First-principles data

an extra Zn atom in amorphous MgAl2O4, Fermi level at mid-gap by r2SCAN (remark: not checked against measurements; a learned potential made the glass) => most stable charge state 2 e
GaAs (gallium arsenide) (F-43m, cubic), Mg_Ga substitutional defect at a 90° Shockley partial with Ga core, Burgers vector 1/6⟨112⟩, line along ⟨110⟩, glide plane (111), core structure: glide set, with the double-period reconstruction, one defect per 16.0 Å of line by HSE06 on r2SCAN geometries (remark: not checked against measurements) => lowest-formation-energy charge state in the dislocation core, EF at midgap 1 e, lowest-formation-energy charge state in the bulk crystal, EF at midgap -1 e
Si (silicon) (Fd-3m, cubic), B_i at the 30° Shockley partial, Burgers vector 1/6⟨112⟩, line along ⟨110⟩, glide plane (111), core structure: glide set, with its core atoms paired along the line, one defect per 15.4 Å of line by HSE06 on r2SCAN geometries (remark: not checked against measurements) => lowest-formation-energy charge state in the dislocation core, EF at midgap 0.00 e, lowest-formation-energy charge state in the bulk crystal, EF at midgap 1 e, +1/0 charge-state transition energy at the dislocation core, referenced to the bulk valence band edge 0.42 eV, 0/-1 charge-state transition energy at the dislocation core, referenced to the bulk valence band edge 0.60 eV, ε(+1/-1) − E_VBM in the bulk 0.89 eV
Zn atom inserted into amorphous InGaZnO4, EF − E_VBM = Eg/2 by HSE06 on r2SCAN geometries (remark: not checked against measurements; a learned potential made the glass) => most stable charge state 2 e
interstitial Sn atom in fluorinated silicate glass (SiOF) containing 7% F, EF − E_VBM = Eg/2 by PBEsol on r2SCAN geometries (remark: not checked against measurements; the glass is a bond-switching model) => most stable charge state 1 e
Na atom inserted into amorphous Ta2O5, EF − E_VBM = Eg/2 by PBEsol on r2SCAN geometries (remark: not checked against measurements; a learned potential made the glass) => most stable charge state 1 e